Relaxed structures from a DFT study of interstitial O near the interface of amorphous HfO2 on monolayer MoS2

They can include metastable forms and reference structures, such as a clean host or a free molecule. Learned potentials proposed many of the starting structures, and made any amorphous part.

A periodic cell (H16Hf92Mo32O193S64, charge -1, net moment 1 μB), relaxed in HSE06+D3(BJ):
397
Lattice="12.6898 10.9897 0 -12.6898 10.9897 0 0 0 19.6023" pbc="T T T"
S 1.38 1.514 1.53
S -3.372 4.235 1.547
S -0.198 4.242 1.533
S -4.985 6.99 1.518
S -1.788 6.98 1.498
S 1.393 6.999 1.524
S 7.713 7.009 1.526
S -9.716 9.761 1.528
S -6.568 9.76 1.538
S -3.376 9.773 1.515
S -0.18 9.758 1.494
S 2.984 9.769 1.538
S 9.311 9.782 1.537
S -8.151 12.508 1.535
S -4.982 12.503 1.516
S -1.784 12.51 1.542
S 1.389 12.502 1.546
S 7.711 12.503 1.545
S 10.902 12.511 1.548
S -6.56 15.244 1.537
S -3.367 15.23 1.539
S -0.195 15.233 1.545
S -1.787 17.975 1.51
S 1.39 17.982 1.536
S -0.19 20.746 1.5
S 2.965 4.256 1.559
S 4.539 7.027 1.564
S 6.133 9.773 1.568
S 4.544 12.508 1.565
S 2.965 15.243 1.582
S 6.126 15.239 1.556
S 4.529 18.006 1.573
Mo -3.384 6.087 3.048
Mo -4.974 8.831 3.04
Mo -1.774 8.827 3.015
Mo -1.777 19.821 3.031
Mo -0.204 0.586 3.061
Mo -1.781 3.344 3.09
Mo 1.378 3.336 3.087
Mo -6.558 6.092 3.081
Mo -0.2 6.084 3.052
Mo 2.967 6.09 3.084
Mo 6.136 6.092 3.07
Mo -8.139 8.848 3.087
Mo 1.389 8.833 3.05
Mo 4.553 8.847 3.095
Mo 7.721 8.837 3.069
Mo -9.734 11.591 3.072
Mo -6.558 11.586 3.067
Mo -3.391 11.589 3.051
Mo -0.204 11.568 3.063
Mo 2.959 11.587 3.096
Mo 6.135 11.592 3.101
Mo 9.31 11.598 3.077
Mo -8.137 14.331 3.083
Mo -4.97 14.33 3.061
Mo -1.787 14.333 3.089
Mo 1.376 14.323 3.103
Mo 4.552 14.331 3.108
Mo 7.722 14.334 3.082
Mo -3.386 17.076 3.051
Mo -0.203 17.074 3.067
Mo 2.963 17.081 3.103
Mo 1.383 19.824 3.053
S -3.368 9.723 4.534
S 1.358 1.496 4.602
S -3.376 4.274 4.612
S -0.198 4.275 4.618
S 2.974 4.256 4.628
S -4.96 7.016 4.593
S -1.799 7.009 4.563
S 1.378 7.007 4.602
S 4.56 7.005 4.62
S 7.728 7.006 4.6
S -0.2 9.72 4.565
S 2.951 9.746 4.621
S 9.33 9.734 4.567
S -9.736 9.76 4.606
S -6.536 9.753 4.609
S 6.149 9.751 4.634
S -8.141 12.495 4.612
S -4.975 12.5 4.6
S -1.814 12.474 4.604
S 1.351 12.477 4.614
S 4.545 12.498 4.644
S 7.727 12.509 4.629
S 10.903 12.49 4.619
S 2.969 15.247 4.647
S -6.544 15.252 4.605
S -3.389 15.254 4.606
S -0.211 15.259 4.625
S 6.148 15.26 4.625
S -1.807 17.997 4.57
S 1.373 18.005 4.615
S 4.559 18.008 4.63
S -0.199 20.721 4.571
H -3.719 10.093 6.682
H 9.409 10.318 6.69
H -1.328 7.271 6.981
H -1.453 18.315 7.003
O -10.146 12.845 7.114
H -3.659 14.344 7.142
O -0.304 2.589 7.243
H -2.981 3.389 7.186
O 2.414 12.888 7.208
O -0.794 10.571 7.298
O 12.074 10.618 7.317
O -0.635 13.499 7.336
O -0.561 18.397 7.349
O -0.469 7.393 7.393
O -3.555 10.759 7.35
O 9.416 10.911 7.444
H 6.31 16.347 7.433
O -5.93 6.207 7.546
O 3.636 6.633 7.535
O -8.178 9.525 7.5
Hf -1.951 12.105 7.55
H -6.313 16.369 7.464
O 6.712 6.281 7.584
O 1.562 15.661 7.584
O 3.649 17.545 7.607
O 1.699 4.626 7.68
O -7.302 14.83 7.743
O -10.715 9.597 7.822
O 4.269 9.713 7.845
O 5.271 14.813 7.751
O -3.189 2.826 7.942
Hf 11.111 12.238 7.865
O -3.742 13.752 7.903
O 1.876 9.654 7.995
Hf -9.42 11.236 7.956
O -7.43 11.986 8.061
Hf 3.689 4.769 8.229
Hf 3.555 15.678 8.224
Hf 3.01 11.386 8.325
O 5.05 12.003 8.286
Hf 1.033 13.758 8.342
Hf 1.286 2.672 8.434
O -1.581 4.97 8.361
O 7.545 9.008 8.442
Hf -0.062 9.183 8.447
O -1.671 15.922 8.354
Hf 0.032 20.147 8.373
O -5.168 8.962 8.472
Hf 0.204 5.702 8.596
Hf -9.335 8.174 8.636
Hf -6.074 13.517 8.633
Hf 0.106 16.737 8.556
Hf 3.261 8.129 8.69
Hf 6.408 13.494 8.722
Hf -6.783 10.179 8.876
Hf 5.934 10.175 8.855
O 1.337 18.408 9.034
O 1.325 7.409 9.12
Hf -5.494 7.058 9.215
O 7.422 11.676 9.226
Hf 7.209 7.087 9.264
O -5.215 11.632 9.263
O 1.006 12.021 9.313
O -3.599 6.363 9.387
O -2.017 8.807 9.385
Hf -3.641 10.04 9.41
Hf 9.095 10.072 9.395
O -2.242 11.668 9.442
O -3.597 17.374 9.413
O -1.997 19.808 9.38
O -0.052 1.376 9.524
O 3.124 3.272 9.546
Hf -3.049 4.376 9.543
O -10.688 11.914 9.472
O 2.947 14.107 9.538
O 7.533 15.134 9.517
O -7.399 7.914 9.606
O 5.288 8.042 9.6
O 10.341 11.669 9.63
O -5.207 15.296 9.555
Hf -3.092 15.357 9.614
O -8.766 10.352 9.755
O 0.617 15.191 9.93
O 0.728 4.182 10.049
O 3.606 5.67 10.083
O 3.645 16.45 10.109
O 3.122 11.077 10.331
O 0.502 20.626 10.307
O -0.522 6.481 10.418
O 0.444 9.601 10.394
O -0.502 17.494 10.408
O -6.758 13.461 10.494
O -1.649 3.189 10.645
O 5.834 13.489 10.591
O -1.586 14.156 10.586
O -4.236 8.49 10.82
O 8.435 8.504 10.823
O 5.766 10.505 10.79
O 3.072 19.064 10.816
Hf -2.496 7.319 10.905
O 3.066 8.243 10.851
O -6.545 10.291 10.91
Hf -2.478 18.331 10.902
O -6.13 6.103 11.009
O 6.515 6.192 11.048
O -4.148 13.596 11.048
Hf 0.925 18.831 11.131
Hf 0.885 7.812 11.218
Hf 1.13 11.424 11.21
Hf -11.695 11.501 11.201
O 8.447 13.557 11.204
Hf 2.753 4.055 11.342
O -3.81 10.899 11.316
Hf -2.406 12.527 11.321
Hf 4.637 17.721 11.329
O -2.473 5.33 11.386
Hf 4.625 6.859 11.366
O 8.754 10.889 11.353
Hf 10.208 12.559 11.42
Hf 2.849 14.93 11.381
O -2.437 16.316 11.37
Hf -5.613 12.016 11.458
Hf 6.993 12.006 11.517
Hf -5.89 15.113 11.521
Hf 6.867 15.09 11.551
Hf -0.513 15.643 11.627
Hf -0.553 4.672 11.662
Hf -8.51 9.98 11.69
Hf 4.005 10.106 11.854
O 1.493 16.435 11.944
O 1.728 2.295 12.049
O 1.439 5.577 11.973
O -1.073 8.179 12.116
O 1.745 13.239 12.083
O -1.049 19.209 12.098
O 4.8 4.411 12.158
O -0.676 11.704 12.204
O 4.847 15.376 12.208
O -0.721 0.733 12.278
O -10.487 10.312 12.311
O -7.42 8.437 12.457
O 5.247 8.547 12.488
O 2.081 10.254 12.55
Hf -4.483 9.292 12.72
Hf 8.246 9.284 12.751
O -7.949 11.531 12.782
O -3.464 7.39 12.995
O 4.607 11.563 13.005
O -5.902 13.469 13.029
O -4.54 15.671 13.01
O -3.427 18.381 12.974
O 1.508 18.897 12.999
O -4.524 4.657 13.073
O 1.472 7.907 13.092
O 6.754 13.43 13.122
O 3.732 6.561 13.232
O 3.728 17.503 13.205
O -5.413 10.95 13.295
O 7.142 10.866 13.27
O -2.892 12.683 13.299
O -0.415 3.586 13.375
O 9.765 12.64 13.406
O -0.392 14.559 13.354
O -2.765 9.797 13.499
O 9.949 9.795 13.52
O 2.713 4.051 13.596
O 2.768 14.974 13.63
O -0.495 17.125 13.622
O -0.524 6.15 13.712
Hf 1.736 6.088 14.026
Hf -1.683 7.952 14.037
Hf 1.769 17.058 13.974
Hf -1.626 18.92 14.022
Hf 1.287 2.603 14.108
Hf -1.556 11.32 14.131
Hf 1.304 13.565 14.133
O -6.68 5.938 14.203
O 6 5.969 14.186
Hf 11.151 11.3 14.195
Hf -4.183 14.01 14.249
Hf -7.678 7.724 14.335
Hf 8.501 13.996 14.323
Hf 1.635 20.466 14.289
Hf 4.577 4.511 14.372
Hf -4.646 6.287 14.413
Hf 5.038 7.783 14.357
O -5.532 8.317 14.398
O 7.186 8.312 14.412
Hf 1.577 9.454 14.427
Hf -6.833 11.888 14.379
Hf 4.606 15.452 14.417
Hf -4.643 17.274 14.377
O -0.462 9.583 14.532
Hf 5.863 11.87 14.488
O -0.41 20.555 14.513
O -10.999 11.537 14.581
O 1.697 11.524 14.703
O -9.123 9.12 14.78
O 3.536 9.086 14.872
O -7.97 13.504 15.032
O 4.739 13.486 15.14
Hf -1.133 15.766 15.138
O -2.695 17.173 15.109
Hf -1.152 4.79 15.228
O -2.699 6.21 15.161
O -0.26 1.729 15.345
O 0.902 4.543 15.327
O -0.267 12.741 15.333
O 0.926 15.536 15.293
O 1.394 18.539 15.33
O 1.314 7.53 15.428
O -2.523 14.27 15.43
O -2.522 3.276 15.49
O -4.87 4.544 15.546
O 3.361 5.747 15.504
O -5.217 12.805 15.506
O -4.867 15.532 15.491
O 3.397 16.746 15.49
O -7.015 10.321 15.631
O 7.493 12.772 15.585
O 5.684 10.262 15.69
O -2.531 11.53 15.81
O -2.746 8.727 15.897
O 9.947 8.724 15.899
O 10.155 11.509 15.862
O 2.239 2.585 16.063
O 2.24 13.581 16.113
O -7.478 7.811 16.355
O 5.224 7.777 16.39
O -0.692 17.554 16.351
O -0.718 6.478 16.537
O 7.844 6.939 16.479
O -4.871 6.959 16.496
Hf -5.65 8.923 16.554
Hf 7.058 8.891 16.609
O -11.041 9.682 16.568
O -7.412 15.478 16.554
O 5.274 15.487 16.608
O 1.626 9.674 16.681
Hf -11.42 11.703 16.665
Hf 1.264 11.714 16.732
Hf -8.818 9.519 16.807
Hf 3.87 9.496 16.878
Hf -1.487 13.087 17.009
Hf -8.462 13.457 17.026
Hf -1.47 2.059 17.053
Hf -2.524 7.141 17.138
Hf 4.213 13.458 17.107
O -0.875 15.088 17.124
Hf -2.502 18.099 17.089
O -0.856 4.034 17.186
O -4.635 10.527 17.162
O 8.056 10.506 17.228
O -9.362 11.524 17.236
Hf 0.83 18.727 17.194
Hf 1.219 3.96 17.286
Hf -5.506 5.076 17.347
Hf 0.813 7.704 17.296
O 3.324 11.52 17.312
Hf 1.202 14.981 17.271
Hf -5.499 16.055 17.302
Hf 3.785 5.957 17.447
Hf -2.443 10.203 17.364
Hf 10.255 10.167 17.394
O -0.639 11.133 17.41
O 12.073 11.09 17.406
Hf 3.776 16.969 17.444
Hf -4.966 12.548 17.461
Hf 7.734 12.538 17.546
O 3.041 7.889 17.817
O 1.606 16.92 17.827
O 3.035 18.91 17.771
O 1.633 5.887 17.882
O -1.07 8.481 17.945
O -6.91 12.568 17.869
O 5.781 12.567 17.925
O -1.054 19.427 17.929
O 0.567 2.175 17.993
O 3.245 3.959 18.026
O 0.514 13.223 18.001
O -7.076 9.474 18.111
O -4.881 14.424 18.118
O 3.217 14.991 18.055
O -3.539 5.672 18.233
O 5.627 9.416 18.168
O -2.967 12.278 18.17
O 9.743 12.257 18.223
O 7.804 14.428 18.161
O -3.521 16.641 18.198
O -3.698 8.54 18.291
O 9.007 8.488 18.288
O 5.65 6.034 18.518
H -6.893 10.352 18.468
O 5.635 17.08 18.521
H -3.163 4.891 18.646
H 5.824 10.273 18.561
H -3.152 15.854 18.604
H -6.9 6.878 19.047
H 5.804 6.801 19.073
H 8.895 8.281 19.216
H -3.82 8.392 19.229

A periodic cell (H16Hf92Mo32O193S64, charge -2), relaxed in HSE06+D3(BJ):
397
Lattice="12.6898 10.9897 0 -12.6898 10.9897 0 0 0 19.6023" pbc="T T T"
S 1.381 1.478 1.53
S -3.375 4.202 1.545
S -0.199 4.207 1.534
S -1.792 6.945 1.504
S -4.989 6.956 1.523
S 1.389 6.961 1.529
S 7.71 6.97 1.523
S -9.715 9.724 1.532
S -6.57 9.721 1.545
S -3.38 9.737 1.529
S -0.185 9.72 1.501
S 2.979 9.731 1.542
S 9.308 9.743 1.531
S -8.153 12.469 1.54
S -4.984 12.464 1.522
S -1.787 12.471 1.548
S 7.706 12.467 1.539
S 10.901 12.476 1.54
S -6.565 15.205 1.538
S -3.37 15.191 1.538
S -0.196 15.194 1.548
S -1.787 17.935 1.506
S 1.39 17.943 1.54
S -0.189 20.707 1.495
S 2.962 4.218 1.563
S 4.533 6.988 1.565
S 6.127 9.733 1.565
S 1.385 12.464 1.551
S 4.539 12.471 1.565
S 2.962 15.206 1.587
S 6.12 15.205 1.556
S 4.525 17.97 1.581
Mo -4.978 8.794 3.05
Mo -1.776 8.788 3.024
Mo -3.388 17.039 3.049
Mo -1.78 19.782 3.023
Mo -0.206 0.55 3.055
Mo -1.783 3.307 3.087
Mo 1.374 3.298 3.09
Mo -0.204 6.046 3.057
Mo -6.56 6.056 3.085
Mo -3.388 6.05 3.051
Mo 2.964 6.052 3.089
Mo 6.133 6.054 3.07
Mo -8.142 8.811 3.094
Mo 1.385 8.795 3.056
Mo 4.55 8.809 3.096
Mo 7.718 8.8 3.064
Mo -6.561 11.548 3.074
Mo -0.207 11.53 3.069
Mo 2.957 11.549 3.099
Mo -9.738 11.553 3.076
Mo -3.394 11.554 3.059
Mo 6.132 11.553 3.097
Mo 9.309 11.561 3.067
Mo -8.14 14.294 3.087
Mo -4.973 14.293 3.062
Mo -1.79 14.295 3.092
Mo 1.373 14.285 3.108
Mo 4.55 14.293 3.11
Mo 7.719 14.296 3.076
Mo -0.205 17.036 3.068
Mo 2.96 17.043 3.11
Mo 1.382 19.786 3.053
S -3.37 9.686 4.543
S 1.351 1.458 4.605
S -3.38 4.231 4.611
S -0.204 4.235 4.62
S 2.969 4.217 4.633
S -4.962 6.977 4.6
S -1.803 6.969 4.569
S 1.373 6.968 4.609
S 4.559 6.968 4.621
S 7.726 6.97 4.597
S -9.742 9.722 4.612
S -6.54 9.716 4.617
S -0.202 9.683 4.572
S 2.951 9.707 4.625
S 6.148 9.713 4.631
S 9.328 9.698 4.559
S -1.817 12.438 4.609
S 1.349 12.438 4.619
S -8.146 12.458 4.617
S -4.979 12.465 4.606
S 4.546 12.459 4.644
S 7.727 12.469 4.622
S 10.901 12.453 4.61
S -6.547 15.216 4.607
S -3.392 15.219 4.606
S -0.214 15.223 4.628
S 6.147 15.22 4.625
S -1.811 17.962 4.568
S 1.369 17.969 4.619
S 4.557 17.971 4.638
S -0.205 20.683 4.563
S 2.968 15.209 4.652
H 9.46 10.348 6.646
H -3.672 10.024 6.705
H -1.423 7.227 7.077
O -10.178 12.758 7.114
H -3.649 14.309 7.133
H -1.471 18.275 7.053
O -0.276 2.592 7.233
H -3.824 3.4 7.179
O 2.42 12.891 7.193
O -0.799 10.525 7.298
O 12.172 10.566 7.273
O -0.637 13.46 7.325
O -0.535 7.326 7.428
O -3.563 10.713 7.362
O 9.496 10.926 7.411
H 6.323 16.377 7.371
O -0.562 18.353 7.351
O -5.881 6.213 7.5
O 3.623 6.657 7.519
O -8.125 9.454 7.472
H -6.315 16.359 7.49
O 6.692 6.28 7.594
Hf -1.952 12.06 7.561
O 1.571 15.635 7.593
O 3.667 17.484 7.586
O 1.685 4.59 7.702
O -7.32 14.81 7.745
O 5.333 14.809 7.739
O -10.676 9.561 7.833
O 4.275 9.748 7.861
Hf 11.279 12.158 7.888
O -3.737 13.721 7.895
O 1.887 9.673 8.017
Hf -9.378 11.203 7.99
O 8.734 13.967 8.034
O -7.403 11.935 8.063
Hf 3.671 4.789 8.217
Hf 3.589 15.628 8.214
Hf 3.063 11.425 8.34
O 5.128 12.051 8.27
Hf 1.028 13.737 8.329
O -1.622 4.817 8.43
O 7.541 9.036 8.415
Hf -0.048 9.137 8.45
O -1.647 15.889 8.363
Hf 0.086 20.093 8.369
Hf 1.323 2.578 8.494
O -5.141 8.86 8.538
Hf 0.156 5.621 8.603
Hf -9.29 8.129 8.629
Hf -6.083 13.491 8.623
Hf 0.128 16.714 8.559
Hf 3.251 8.144 8.692
Hf 6.575 13.58 8.689
Hf -6.741 10.096 8.859
Hf 5.941 10.219 8.87
O 1.356 18.373 9.017
O 1.314 7.383 9.096
O 7.444 11.654 9.249
Hf -5.499 6.891 9.275
Hf 7.208 7.122 9.253
O -5.206 11.602 9.267
O 1.006 12.018 9.312
O -3.535 6.384 9.394
O -1.996 8.811 9.402
Hf -3.643 10.004 9.434
Hf 9.095 10.108 9.357
O -3.597 17.378 9.386
O -1.981 19.838 9.364
O -0.082 1.34 9.468
O 3.13 3.315 9.538
O -2.239 11.654 9.453
O 2.957 14.058 9.523
O -5.201 15.273 9.538
Hf -3.138 4.376 9.635
O -7.392 7.773 9.603
O 5.292 8.063 9.607
O 10.204 11.784 9.553
O -10.387 11.94 9.578
Hf -3.096 15.354 9.611
O 7.38 15.476 9.643
O -8.692 10.146 9.711
O 0.671 15.172 9.975
O 0.746 4.174 10.094
O 3.599 5.702 10.068
O 3.66 16.408 10.097
O 3.128 11.093 10.34
O 0.534 20.603 10.285
O -0.53 6.469 10.412
O 0.451 9.582 10.389
O -0.506 17.493 10.389
O -6.761 13.45 10.482
O 5.922 13.531 10.556
O -1.587 14.163 10.591
O -1.642 3.254 10.684
O 8.431 8.522 10.795
O 5.763 10.564 10.81
O 3.056 19.02 10.819
Hf -2.477 7.333 10.928
O 3.061 8.248 10.851
O -4.197 8.491 10.869
O -6.527 10.246 10.906
Hf -2.48 18.351 10.871
O 6.525 6.193 11.023
O 8.497 13.661 11.044
Hf -11.672 11.532 11.061
O -4.153 13.595 11.053
Hf 0.943 18.805 11.132
O -6.128 6.207 11.234
Hf 0.9 7.791 11.215
Hf 1.117 11.408 11.203
Hf 2.713 4.067 11.326
O -3.813 10.901 11.331
O 8.8 10.902 11.348
Hf -2.419 12.528 11.32
Hf 2.772 14.925 11.342
Hf 4.633 6.856 11.355
Hf -5.641 11.989 11.449
Hf 10.278 12.586 11.367
O -2.447 16.331 11.357
Hf 4.606 17.699 11.361
O -2.494 5.365 11.452
Hf 7.064 12.046 11.454
Hf -5.89 15.106 11.501
Hf 6.817 15.144 11.613
Hf -0.532 15.655 11.634
Hf -0.571 4.698 11.693
Hf -8.531 9.99 11.675
Hf 4.008 10.118 11.859
O 1.474 16.488 11.937
O 1.711 2.316 12.041
O 1.433 5.611 11.978
O 4.807 4.434 12.146
O -1.047 8.176 12.134
O 1.723 13.231 12.08
O -1.052 19.21 12.081
O -0.711 0.743 12.249
O -0.683 11.701 12.202
O 4.803 15.383 12.22
O -10.49 10.33 12.29
O -7.497 8.457 12.473
O 5.253 8.553 12.476
O 2.072 10.252 12.545
Hf -4.468 9.298 12.739
Hf 8.241 9.306 12.723
O -7.897 11.566 12.715
O -3.453 7.406 13.046
O -5.902 13.477 13.023
O -4.543 15.68 12.995
O -3.433 18.397 12.951
O 1.5 18.908 13.003
O -4.52 4.663 13.11
O 1.479 7.914 13.095
O 4.52 11.548 13.076
O 6.799 13.424 13.084
O 3.74 6.569 13.231
O 7.116 10.878 13.218
O -5.404 10.957 13.306
O -2.882 12.695 13.305
O 9.74 12.668 13.345
O 3.716 17.494 13.265
O -0.419 3.597 13.397
O -0.403 14.572 13.352
O -2.748 9.806 13.509
O 9.938 9.809 13.513
O 2.71 4.066 13.585
O 2.721 14.995 13.612
O -0.509 17.135 13.629
O -0.523 6.157 13.725
Hf 1.743 6.1 14.031
Hf 1.737 17.069 13.986
Hf -1.637 18.945 13.998
Hf 1.291 2.604 14.09
Hf -1.673 7.958 14.057
Hf -1.547 11.329 14.133
Hf 11.14 11.329 14.147
Hf 1.293 13.57 14.127
O -6.697 5.943 14.25
O 6.004 5.984 14.183
Hf -4.187 14.016 14.232
Hf 4.578 4.524 14.347
Hf -7.683 7.747 14.343
Hf 5.046 7.798 14.348
Hf 8.51 14.006 14.334
Hf 1.625 20.495 14.262
Hf -4.651 6.296 14.432
O -5.549 8.324 14.402
O 7.193 8.328 14.4
Hf 1.582 9.462 14.422
Hf -6.836 11.9 14.36
Hf 4.559 15.486 14.421
Hf -4.641 17.286 14.357
O -0.453 9.595 14.546
Hf 5.862 11.881 14.454
O -0.42 20.586 14.488
O -10.97 11.552 14.581
O 1.688 11.532 14.7
O -9.152 9.119 14.794
O 3.539 9.089 14.871
O -7.975 13.514 15.015
O 4.754 13.52 15.123
O -2.697 17.195 15.098
Hf -1.145 4.798 15.232
O -2.701 6.208 15.189
Hf -1.15 15.773 15.152
O -0.252 1.724 15.331
O 0.91 4.559 15.332
O -0.271 12.752 15.335
O 0.9 15.54 15.299
O 1.351 18.556 15.332
O 1.318 7.541 15.431
O -2.533 14.277 15.436
O -2.51 3.273 15.485
O 3.369 5.754 15.501
O -5.222 12.81 15.493
O -4.863 15.542 15.475
O 3.335 16.72 15.532
O -4.861 4.556 15.574
O -7.034 10.324 15.606
O 7.487 12.79 15.582
O 5.697 10.28 15.672
O -2.533 11.535 15.813
O 10.16 11.524 15.835
O -2.722 8.728 15.906
O 9.935 8.738 15.884
O 2.245 2.598 16.058
O 2.244 13.595 16.103
O -7.507 7.822 16.37
O 5.238 7.795 16.382
O -0.708 17.532 16.392
O -0.707 6.487 16.545
O 7.846 6.945 16.465
O -4.883 6.987 16.514
O -7.406 15.48 16.547
Hf -5.683 8.942 16.55
Hf 7.068 8.907 16.593
O -11.059 9.694 16.575
O 5.259 15.502 16.631
O 1.637 9.683 16.685
Hf -11.422 11.714 16.658
Hf 1.272 11.722 16.729
Hf -8.85 9.523 16.811
Hf 3.88 9.508 16.869
Hf -1.468 2.066 17.038
Hf -1.488 13.086 17.011
Hf -8.461 13.465 17.01
Hf 4.217 13.479 17.092
O -0.884 15.079 17.136
Hf -2.519 18.114 17.08
O -0.851 4.04 17.186
Hf -2.511 7.146 17.152
O -4.639 10.52 17.156
O 8.057 10.532 17.217
O -9.367 11.535 17.236
Hf 0.813 18.732 17.199
Hf 1.227 3.969 17.282
Hf 0.826 7.713 17.3
O 3.332 11.532 17.297
Hf 1.197 14.987 17.271
Hf -5.496 16.058 17.284
Hf -5.517 5.094 17.359
Hf 3.794 5.963 17.441
Hf -2.434 10.204 17.365
Hf 10.249 10.185 17.367
O -0.634 11.137 17.412
O 12.064 11.108 17.406
Hf -4.961 12.549 17.445
Hf 7.726 12.559 17.541
Hf 3.757 16.97 17.466
O 3.058 7.897 17.814
O 1.59 16.922 17.848
O 3.008 18.917 17.784
O 1.646 5.894 17.886
O -6.907 12.566 17.854
O 5.773 12.578 17.925
O -1.074 19.45 17.917
O 0.574 2.184 17.988
O 3.255 3.964 18.023
O -1.046 8.486 17.956
O 0.523 13.224 18.001
O -7.101 9.519 18.105
O -4.877 14.425 18.099
O 3.206 14.989 18.068
O -3.541 5.681 18.242
O 5.637 9.444 18.156
O -2.97 12.273 18.173
O 9.737 12.284 18.204
O 7.783 14.445 18.181
O -3.525 16.65 18.195
O 8.98 8.504 18.267
O -3.656 8.555 18.317
H -6.927 10.414 18.424
O 5.66 6.041 18.511
H 5.83 10.313 18.526
O 5.625 17.101 18.536
H -3.172 4.89 18.642
H -3.148 15.861 18.59
H -6.909 6.907 19.048
H 5.819 6.818 19.051
H 8.861 8.32 19.199
H -3.741 8.413 19.259
